MgVGe (P4/nmm), Va_V^0 center, 24-atom host supercell | r2SCAN+D3(BJ) | electronic DOS in a window of about ±0.4 eV centered on the Fermi energy: 0.578 states/eV per atom
pyrochlore Ca2Ta2O7, Pt_Ta center, 1/8 substitution | DFT (r2SCAN) | substitutional energy: 9.90 eV
Ti2Mn3Si (P63/mmc), Vac_Mn^0 center, 36-atom host supercell | HSE03 | electronic DOS in a window of about ±0.4 eV centered on the Fermi energy: 0.650 states/eV per atom
TaW2B6 (R-3m) | MACE-MPA-0 (machine-learned potential) | formation energy per atom: -0.29 eV atom⁻¹
Hf2Pt4Se8Te3S (P1) | rev-vdW-DF2 | electronic DOS in a window of about ±0.4 eV centered on the Fermi energy: 0.284 states/eV per atom
TaNbRu4Rh2 (Pmm2), neutral Ru vacancy (site 4 of 4), 32-atom cell | MS-B86bl | electronic DOS in a window of about ±0.4 eV centered on the Fermi energy: 0.924 states/eV per atom
(010) TaMo surface (C2/m), slab thickness = 6.8 Å | HISS+SOC | work function: 4.85 eV
(100) LaNi2BiAs surface (P4/nmm), slab thickness = 8.8 Å | DFT (r2SCAN) (remark: doubtful: the cells may differ in a second way, such as a distortion that only some of them made, so their differences needn't come from the stated change) | electronic DOS in a window of about ±0.2 eV centered on the Fermi energy: 0.660 states/eV per atom
WSTe, sheet | DFT-LDA | conduction band minimum below the vacuum level: 3.99 eV
Zr2AuZn (P4/mmm) | MVS | electronic DOS in a window of about ±0.2 eV centered on the Fermi energy: 0.916 states/eV per atom | mean carrier speed at the Fermi energy: 3.609 10⁵ m/s
(110) Ti4VGa5 surface (P4/mmm), slab thickness = 5.8 Å | DFT (PBEsol) | magnetic moment: 0.05 Bohr magnetons per atom
LiInF3 (P-1) | DFT (PBEsol) | lowest optical phonon frequency at Γ (imaginary shown as negative): 59.38 cm⁻¹
Pd6SnTe2 (P31m) | DFT (PBEsol) | a: 7.423 Å | lattice parameter c: 3.251 Å
(100) Cs2CaCl2I2 surface (I4/mmm), slab thickness = 10.8 Å | hybrid DFT (HSE06) | calculated minimum direct energy gap: 4.753 eV
ZrTe3 (P21/m), sheet, 2 ML | r2SCAN+D3(BJ) | electronic DOS in a window of about ±0.2 eV centered on the Fermi energy: 0.261 states/eV per atom
(001) MgS2 surface (Pa-3), slab thickness = 12.1 Å | PBEsol+D3 | ionization energy: 5.52 eV
(10-10) Sr2LaTe3 surface (P-3m1), slab thickness = 11.9 Å | MVS | electronic DOS in a window of about ±0.2 eV centered on the Fermi energy: 0.536 states/eV per atom
YTiPt (P-62m) | SevenNet-l3i5 (machine-learned potential) | G_VRH: 24.50 GPa | modulus of elasticity (Hill average): 68.44 GPa | C11: 151.9 GPa | C12: 102.8 GPa | C13: 86.50 GPa | C33: 143.1 GPa
trigonal LuH3, O_i^0 center, 24-atom host supercell | CAM-B3LYP | calculated largest Eg near the Fermi energy: 4.526 eV | calculated E_gap (HOMO-LUMO): 4.526 eV
Rb2SeCl6 (Fm-3m) | GW (G0W0 from PBEsol) | calculated largest Eg near the Fermi energy: 4.049 eV | calculated E_gap (HOMO-LUMO): 4.049 eV
MgNi3 (P-4m2) | hybrid DFT (HSE06) | electronic DOS in a window of about ±0.4 eV centered on the Fermi energy: 0.630 states/eV per atom
La2Pd2Zn (C2/m) | PBEsol+DMFT | maximum dynamically screened moment of a d shell in the paramagnetic state: 0.016 μB | max. instantaneous d moment: 0.723 μB | quasiparticle mass renormalization: 1.005
monoclinic fergusonite LuNbO4, Fe_Nb center, 1/4 substitution | hybrid DFT (HSE06) | calculated largest Eg near the Fermi energy: 2.447 eV | calculated E_gap (HOMO-LUMO): 2.447 eV | total magnetic moment per cell: 3 μB | highest spin magnetic moment among all atomic sites: 2.704 μB
GaAl4N5 (I4/m), Hg_Ga center, 1/4 substitution | hybrid DFT (HSE06) (remark: doubtful: the run may have ended in a false, metastable or unconverged electronic or spin state) | calculated largest Eg near the Fermi energy: 3.213 eV | calculated E_gap (HOMO-LUMO): 0.000 eV | total magnetic moment per cell: 0.250 μB | highest spin magnetic moment among all atomic sites: 0.046 μB